{"formula": "tetragonal (P42/nmc) Hf₀.₅Zr₀.₅O₂ co-doped with 3.12 at.% Sr and 3.12 at.% W (cation basis)", "case": "relaxed lattice parameters and positions (zero stress), one Hf₁₅Zr₁₅SrWO₆₄ SQS, no configurational averaging", "xc": "DFT-HSE06", "remark": "not checked against measurements; the tetragonal cell is distorted, and is tetragonal only on average", "mean optical permittivity": 4.56}
{"formula": "tetragonal (P42/nmc) ZrO2 with Al on 6.25% of the cation sites and Cl on 3.12% of the anion sites", "case": "stress-free, one quasi-random Zr30Al2O62Cl2 cell", "xc": "DFT-HSE06", "remark": "not checked against measurements; the tetragonal cell is distorted, and is tetragonal only on average", "mean optical permittivity": 4.61}
{"formula": "polar orthorhombic (Pca21) Hf0.5Zr0.5O2 with Zn on 3.12% of the cation sites and W on 3.12% of the cation sites", "case": "stress-free, one quasi-random Hf15Zr15ZnWO64 cell", "xc": "DFT-r2SCAN", "remark": "not checked against measurements", "mean optical permittivity": 4.93}
{"formula": "t-phase Hf₀.₅Zr₀.₅O₂ (P42/nmc) with 6.25% Tb (cation-site basis) and 1.56% compensating O vacancies (O-site basis)", "case": "relaxed lattice parameters and positions (zero stress), one Hf₁₅Zr₁₅Tb₂O₆₃ SQS, no configurational averaging", "xc": "DFT-PBEsol", "remark": "not checked against measurements", "mean optical permittivity": 5.33}
{"formula": "P42/nmc Hf₀.₅Zr₀.₅O₂ containing 3.12 cation% Ga, 3.12 cation% Sc and compensating vacancies on 1.56% of O sites", "case": "relaxed lattice parameters and positions (zero stress), one Hf₁₅Zr₁₅GaScO₆₃ SQS, no configurational averaging", "xc": "DFT-HSE06", "remark": "not checked against measurements; the tetragonal cell is distorted, and is tetragonal only on average", "mean optical permittivity": 4.52}
{"formula": "monoclinic HfO₂ of space group P21/c doped with Al (3.12% of cation sites) and Y (3.12% of cation sites), compensated by vacancies on 1.56% of O sites", "case": "relaxed lattice parameters and positions (zero stress), one Hf₃₀AlYO₆₃ SQS, no configurational averaging", "xc": "r2SCAN+rVV10", "remark": "not checked against measurements", "mean optical permittivity": 4.51}
{"formula": "cation–anion codoped Pca2₁ ZrO₂ (Sc on 3.12% of cation sites, H on 1.56% of anion sites)", "case": "relaxed lattice parameters and positions (zero stress), one Zr₃₁ScO₆₃H SQS, no configurational averaging", "xc": "r2SCAN+rVV10", "remark": "not checked against measurements", "mean optical permittivity": 5.06}
{"formula": "monoclinic (P21/c) Hf0.5Zr0.5O2 with Al on 12.5% of the cation sites and Mo on 6.25% of the cation sites", "case": "stress-free, one quasi-random Hf13Zr13Al4Mo2O64 cell", "xc": "r2SCAN+rVV10", "remark": "not checked against measurements", "mean optical permittivity": 4.77}
{"formula": "t-phase HfO₂ (P42/nmc) with 6.25% Nd (cation-site basis) and 1.56% compensating O vacancies (O-site basis)", "case": "coherent with the (001) plane of the polar phase at 0% biaxial strain, in its own most stable orientation, one SQS supercell (Hf₃₀Nd₂O₆₃)", "xc": "r2SCAN+rVV10", "remark": "not checked against measurements; the tetragonal cell is distorted, and is tetragonal only on average", "mean optical permittivity": 4.72}
{"formula": "t-phase HfO₂ (P42/nmc) with 12.5% Y (cation-site basis) and 3.12% compensating O vacancies (O-site basis)", "case": "coherent with the (111) plane of the polar phase at -2% biaxial strain, in its own most stable orientation, one SQS supercell (Hf₂₈Y₄O₆₂)", "xc": "DFT (LDA)", "remark": "not checked against measurements; the tetragonal cell is distorted, and is tetragonal only on average", "mean optical permittivity": 5.06}
{"formula": "t-phase ZrO₂ (P42/nmc) with 12.5% Sc (cation-site basis) and 3.12% compensating O vacancies (O-site basis)", "case": "coherent with the (001) plane of the polar phase at 0% biaxial strain, in its own most stable orientation, one SQS supercell (Zr₂₈Sc₄O₆₂)", "xc": "DFT-PBEsol", "remark": "not checked against measurements", "mean optical permittivity": 5.42}
{"formula": "HfO₂:La (tetragonal P42/nmc, 6.25 cat.% La, compensating V_O at 1.56% of O sites, dopants sequentially filling adjacent cation planes ⊥ polar-phase c axis)", "case": "supercell of Hf₃₀La₂O₆₃, σij = 0 for all components", "xc": "DFT-HSE06", "remark": "not checked against measurements; the tetragonal cell is distorted, and is tetragonal only on average", "mean optical permittivity": 4.42}
{"formula": "monoclinic (P21/c) HfO₂ with Gd on 12.5% of cation sites and F on 6.25% of anion sites", "case": "relaxed lattice parameters and positions (zero stress), one Hf₂₈Gd₄O₆₀F₄ SQS, no configurational averaging", "xc": "DFT (LDA)", "remark": "not checked against measurements", "mean optical permittivity": 4.77}
{"formula": "monoclinic HfO₂ of space group P21/c doped with Al (3.12% of cation sites) and Sc (3.12% of cation sites), compensated by vacancies on 1.56% of O sites", "case": "relaxed lattice parameters and positions (zero stress), one Hf₃₀AlScO₆₃ SQS, no configurational averaging", "xc": "DFT-HSE06", "remark": "not checked against measurements", "mean optical permittivity": 4.21}
{"formula": "tetragonal (P42/nmc) HfO₂ co-doped with 12.5 at.% Y and 6.25 at.% Mo (cation basis)", "case": "relaxed lattice parameters and positions (zero stress), one Hf₂₆Y₄Mo₂O₆₄ SQS, no configurational averaging", "xc": "DFT-HSE06", "remark": "not checked against measurements; the tetragonal cell is distorted, and is tetragonal only on average", "mean optical permittivity": 4.47}
{"formula": "cation–anion codoped Pca2₁ HfO₂ (Al on 6.25% of cation sites, H on 3.12% of anion sites)", "case": "relaxed lattice parameters and positions (zero stress), one Hf₃₀Al₂O₆₂H₂ SQS, no configurational averaging", "xc": "DFT (LDA)", "remark": "not checked against measurements", "mean optical permittivity": 5.12}
{"formula": "monoclinic Hf₀.₅Zr₀.₅O₂ of space group P21/c doped with Al (6.25% of cation sites) and Ti (3.12% of cation sites), compensated by vacancies on 1.56% of O sites", "case": "relaxed lattice parameters and positions (zero stress), one Zr₁₅Hf₁₄Al₂TiO₆₃ SQS, no configurational averaging", "xc": "DFT-HSE06", "remark": "not checked against measurements", "mean optical permittivity": 4.33}
{"formula": "tetragonal (P42/nmc) ZrO₂ co-doped with 3.12 at.% Si and 3.12 at.% Sn (cation basis)", "case": "relaxed lattice parameters and positions (zero stress), one Zr₃₀SiSnO₆₄ SQS, no configurational averaging", "xc": "r2SCAN+rVV10", "remark": "not checked against measurements", "mean optical permittivity": 5.02}
{"formula": "t-phase Hf₀.₂₅Zr₀.₇₅O₂ (space group P42/nmc) with 6.25 cation% Si", "case": "relaxed lattice parameters and positions (zero stress), one Zr₂₃Hf₇Si₂O₆₄ SQS, no configurational averaging", "xc": "DFT-r2SCAN", "remark": "not checked against measurements; the tetragonal cell is distorted, and is tetragonal only on average", "mean optical permittivity": 4.86}
{"formula": "monoclinic HfO₂ (P21/c) alloyed with Al and W at 12.5% and 6.25% of the metal sites, respectively", "case": "relaxed lattice parameters and positions (zero stress), one Hf₂₆Al₄W₂O₆₄ SQS, no configurational averaging", "xc": "DFT (LDA)", "remark": "not checked against measurements", "mean optical permittivity": 5.00}
{"formula": "monoclinic (P21/c) ZrO2 with Y on 6.25% of the cation sites and W on 3.12% of the cation sites", "case": "stress-free, one quasi-random Zr29Y2WO64 cell", "xc": "DFT-r2SCAN", "remark": "not checked against measurements", "mean optical permittivity": 4.86}
{"formula": "t-phase HfO₂ (P42/nmc) with 18.8% Ho (cation-site basis) and 4.69% compensating O vacancies (O-site basis)", "case": "relaxed lattice parameters and positions (zero stress), one Hf₂₆Ho₆O₆₁ SQS, no configurational averaging", "xc": "r2SCAN+rVV10", "remark": "not checked against measurements; the tetragonal cell is distorted, and is tetragonal only on average; nearer to cubic than to tetragonal", "mean optical permittivity": 4.61}
{"formula": "t-HfO₂ (P42/nmc) co-doped on the anion sublattice with 1.56% N and 1.56% H", "case": "supercell of Hf₃₂O₆₂NH, σij = 0 for all components", "xc": "DFT-r2SCAN", "remark": "not checked against measurements", "mean optical permittivity": 4.81}
{"formula": "P42/nmc HfO₂ containing 12.5 cation% La, 6.25 cation% Si and compensating vacancies on 3.12% of O sites", "case": "relaxed lattice parameters and positions (zero stress), one Hf₂₆La₄Si₂O₆₂ SQS, no configurational averaging", "xc": "DFT-HSE06", "remark": "not checked against measurements; the tetragonal cell is distorted, and is tetragonal only on average", "mean optical permittivity": 4.24}